| crystal | theory | remark | result |
|---|---|---|---|
| rhombohedral Ba3As2O8(0001)/cuprite Cu2O(111) | r²SCAN+rVV10 with HSE06 band edges | - | valence offset (film less substrate) -2.69 eV; conduction offset (film less substrate) 1.62 eV |
| hexagonal CdSe(0001)B/cubic InAs(111)A | r²SCAN+rVV10 with HSE06 band edges | - | valence offset (film less substrate) -0.65 eV; conduction offset (film less substrate) 0.52 eV |
| hexagonal CdSe(11-20)/rhombohedral NaScO2(10-14) | r²SCAN+rVV10 with HSE06 band edges | - | valence offset (film less substrate) 1.05 eV; conduction offset (film less substrate) -3.27 eV |
| tetragonal InGaSb2(100) [zincblende (110)]/orthorhombic ScAlN2(100) [wurtzite (11-20)] | r²SCAN+rVV10 with HSE06 band edges | - | valence offset (film less substrate) 1.87 eV; conduction offset (film less substrate) -2.22 eV |
| tetragonal AlGaAs2(100) [zincblende (110)]/tetragonal ZnGeAs2(110) | r²SCAN+rVV10 with HSE06 band edges | not checked against measurements | valence offset (film less substrate) -0.37 eV; conduction offset (film less substrate) 0.36 eV |
| monoclinic InGa3N4(010) [wurtzite (11-20)]/orthorhombic Na3AgO2(001) | r²SCAN+rVV10 with HSE06 band edges | - | valence offset (film less substrate) -0.14 eV; conduction offset (film less substrate) -0.24 eV |
| hexagonal MoS2(0001)/trigonal La2O2Se(0001) | r²SCAN+rVV10 with HSE06 band edges | - | valence offset (film less substrate) -0.56 eV; conduction offset (film less substrate) -2.38 eV |
| spinel MgSc2S4(110)/trigonal CaMg2Sb2(10-11) | r²SCAN+rVV10 with HSE06 band edges | - | valence offset (film less substrate) -2.37 eV; conduction offset (film less substrate) -0.93 eV |
| cubic GaN(100)/β-BeO2H2(001) | r²SCAN+rVV10 with HSE06 band edges | - | valence offset (film less substrate) 2.23 eV; conduction offset (film less substrate) -2.37 eV |
| half-Heusler YPtSb(100)/trirutile MgTa2O6(100) | r²SCAN+rVV10 with HSE06 band edges | - | valence offset (film less substrate) 4.22 eV; conduction offset (film less substrate) 0.42 eV |
| cubic BP(100)/tetragonal SrS2(001) | r²SCAN+rVV10 with HSE06 band edges | - | valence offset (film less substrate) 0.86 eV; conduction offset (film less substrate) 0.43 eV |
| tetragonal AlGaAs2(100) [zincblende (110)]/tetragonal AgInS2(110) | HSE06 hybrid DFT | not checked against measurements | valence offset (film less substrate) 0.81 eV; conduction offset (film less substrate) 1.12 eV |
| tetragonal AlInP2(001) [zincblende (100)]/chalcopyrite MgGeP2(001), coincidence cell 2 | HSE06 hybrid DFT | not checked against measurements | valence offset (film less substrate) 0.01 eV; conduction offset (film less substrate) 0.11 eV |
| orthorhombic TlAgTe(001)/trigonal HfS2(0001) | r²SCAN+rVV10 with HSE06 band edges | - | valence offset (film less substrate) 1.42 eV; conduction offset (film less substrate) 0.45 eV |
| tetragonal Cu2ZnGeSe4(103)/loellingite FeAs2(010) | r²SCAN+rVV10 with HSE06 band edges | - | valence offset (film less substrate) 0.38 eV; conduction offset (film less substrate) -0.15 eV |
| hexagonal K3Bi(10-11)/rock-salt NiO(100) | r²SCAN+rVV10 with HSE06 band edges | - | valence offset (film less substrate) 2.22 eV; conduction offset (film less substrate) -2.24 eV |
| cubic GaAs(110)/tetragonal CuInS2(110) | r²SCAN+rVV10 | - | valence offset (film less substrate) 0.11 eV |
| Cm AlGa3N4(010) [wurtzite (11-20)] on Fdd2 TiP2S6(100) | r²SCAN+rVV10 with HSE06 band edges | - | valence offset (film less substrate) 0.09 eV; conduction offset (film less substrate) 1.50 eV |
| SiC(110) [F-43m]/sulvanite-type Cu3TaTe4(110) | r²SCAN+rVV10 with HSE06 band edges | - | valence offset (film less substrate) -1.01 eV; conduction offset (film less substrate) -0.42 eV |
| hexagonal CdSe(10-10)/tetragonal HgCdTe2(100) [zincblende (110)] | r²SCAN+rVV10 with HSE06 band edges | - | valence offset (film less substrate) -0.65 eV; conduction offset (film less substrate) 0.38 eV |
| F-43m TiNiSn(110) on Cmcm MgTi2O5(001) | r²SCAN+rVV10 with HSE06 band edges | - | valence offset (film less substrate) 3.56 eV; conduction offset (film less substrate) -0.29 eV |
| tetragonal InGaAs2(112) [zincblende (110)]/tetragonal HgCdTe2(100) [zincblende (110)] | r²SCAN+rVV10 with HSE06 band edges | - | valence offset (film less substrate) 0.30 eV; conduction offset (film less substrate) 0.43 eV |
| tetragonal ZrO2(100)/cubic KCl(110) | r²SCAN+rVV10 with HSE06 band edges | - | valence offset (film less substrate) 0.88 eV; conduction offset (film less substrate) -0.02 eV |
| cubic Ge(110)/tetragonal InGaAs2(112) [zincblende (110)], coincidence cell 3 | HSE06 hybrid DFT | not checked against measurements | valence offset (film less substrate) 0.38 eV; conduction offset (film less substrate) 0.51 eV |